Calculated properties

According to PET-OMat-S (machine-learned potential), monoclinic La2Ni (C2/m, no. 12) has a softest optical mode frequency at q = 0 (negative if unstable) of 36.18 cm⁻¹.

According to rev-vdW-DF2, monoclinic CoNi3B4 (Pm, no. 6) (remark: doubtful: it includes the strain energy of another functional's geometry) has an energy relative to the composition-weighted average of CoB and NiB in their Pnma forms of 4.799 meV per atom.

According to PBEsol, the (010) surface plane of monoclinic TlInF3 (C2/m, no. 12) (t_film = 6.5 Å) has an E_vac − E_VBM of 5.35 eV.

According to PBEsol, LiScPtGe (F-43m) has a calculated max. energy gap near EF of 1.060 eV and a calculated gap between the highest occupied and lowest unoccupied levels of 1.060 eV.

At the PBEsol level, the (100) surface of SrLaGe4 (I-4m2) (6.7 Å film) shows an average nearest-neighbour interatomic distance of 2.701 angstrom, a z_max − z_min of the slab's atomic positions of 5.112 angstrom and a separation of the closest pair of atoms of 2.451 angstrom.

According to vdW-DF-cx, a neutral P vacancy (site 1 of 2) in B3P2As (P3m1) (24-atom cell) (remark: doubtful: the cell, or its vacuum, may be too small for this result) has a net μ_spin per cell of 1 μB and a maximum local spin moment of 0.515 μB.

At the PBEsol level, monoclinic Ta4CoIr3Ge4 (Pm, no. 6) shows a formation enthalpy of -0.49 eV atom⁻¹.

According to Stillinger-Weber (force field), orthorhombic ordered Cd0.2Hg0.8S0.2Se0.8 (Imm2, no. 44) has a softest optical mode frequency at q = 0 (negative if unstable) of 38.08 cm⁻¹.

At the r2SCAN level, the (101) surface of Pt5Al (P4/mmm) (10.8 Å film) shows a WF of 5.25 eV.

According to PBEsol, the (110) surface plane of tetragonal Al2GeSe (I-42d, no. 122) (t_film = 10.1 Å) has an electron affinity of 4.57 eV.

According to PBEsol, the (100) surface of La4CoBi2 (I4/mmm) (7.4 Å film) has a surface energy γ of 0.80 J m⁻².

At the LDA level, the neutral Vac_{Sr} defect (site 2 of 5) in tetragonal Sr11Ca (P4/mmm, no. 123) (supercell of 24 atoms) shows a N(E) within ~0.4 eV of EF of 1.516 states/eV per atom.

According to PBEsol+D3(BJ), the (100) surface of SrAgGe3 (I4mm) (6.8 Å film) (remark: doubtful: it includes the strain energy of another functional's geometry) has a surface energy γ of 1.03 J m⁻².

According to SevenNet-l3i5 (machine-learned potential), the neutral Vac_{Cu} defect (4-fold site) in rhombohedral Mn3Cu3Se8 (R-3m, no. 166) (28 atoms per supercell, pure elements as reference) has an E_form of 0.50 eV.

At the SevenNet-l3i5 (machine-learned potential) level, the Ti_{Al} defect in orthorhombic ordered Ga0.75Al0.25P0.75Sb0.25 (Amm2, no. 38) (1 of 4 replaced) shows a substitution energy of -0.03 eV.

According to HSE12s, a neutral Te vacancy in Pd7Te (Fm-3m) (32-atom cell) has a N(E) within ~0.4 eV of EF of 1.019 states/eV per atom.

At the PBEsol level, the Cs_{Rb} defect in trigonal RbGaPH (P3m1, no. 156) (1 of 9 replaced) shows a substitution energy of 0.05 eV.

According to r2SCAN, the Ga_{Ge} defect (next to 3 S) in rhombohedral ordered GeS0.2Se0.6Te0.2 (R3m, no. 160) (1 of 20 replaced) has a substitution energy of -0.30 eV.

At the vdW-DF2 level, Ga substituting for Zn in Y2CuZnAs2O2 (P-4m2) (1 in 4) shows a N(E) within ~0.4 eV of EF of 0.188 states/eV per atom.

According to HSE12, the neutral La_{Pt} defect (site 2 of 5) in monoclinic La2Pt8P (Cm, no. 8) (supercell of 33 atoms) has a N(E) within ~0.4 eV of EF of 0.361 states/eV per atom.

At the PBEsol level, the (11-20) surface plane of rhombohedral SrCaPtAl (R3m, no. 160) (t_film = 6.5 Å) shows a surface energy γ of 0.83 J m⁻².

According to r2SCAN+rVV10, the Ir_{Ge} defect in rhombohedral GeAs2Te4 (R-3m, no. 166) (1 of 4 replaced) (remark: doubtful) has a substitution energy of 0.23 eV.

At the r2SCAN level, orthorhombic Pd3S (Cmcm, no. 63) shows a formation enthalpy of -0.29 eV atom⁻¹.

At the HSE06 level, the S_{Br} defect in orthorhombic KSrBrI2 (Cmcm, no. 63) (x_S = 25%) shows an a-axis lattice constant of 4.765 angstrom, a unit-cell parameter b of 15.64 angstrom, a unit-cell edge length c of 11.21 angstrom, a ⟨dNN⟩ (dopant site, 4-fold coordination) of 3.203 angstrom and a relative change in volume per atom of -0.199 %.